DFT results

With PBE, we obtain for KRbLa2Sn4O12 in I4/mmm an E_f of -2.10 eV atom⁻¹.
Calculations on beta-aluminum titanate with LDA yield an E_f of -3.37 eV atom⁻¹. In experiments on it, the formation enthalpy is -2607 kJ/mol, or -3.3775 eV/atom (298 K).